DFT results

Ti2Pt2CuPdAu2 (P-4m2), 1 + 1 superlattice by OFR2 => theoretical E_gap 0.00 eV
rhombohedral RuFeSrBaO6 (R-3m, rhombohedral), superlattice with 2/2 periodicity by HSE06 => maximum local spin moment 4.153 Bohr magnetons
tetragonal SnAlAg2Co4 (P4/mmm, tetragonal), superlattice with 1/1 periodicity by LDA (remark: doubtful) => average volume per atom 12.8 A^3/atom
tetragonal SnPtSrSiGe (P4mm, tetragonal), superlattice with 2/2 periodicity by PET-OMAD-S (machine-learned potential) => formation energy per atom -0.67 eV/atom